GLLB-SC gives BaPbTi2O6 in Fm-3m, #225 (remark: doubtful) a mean electron effective mass of 0.80 electron masses.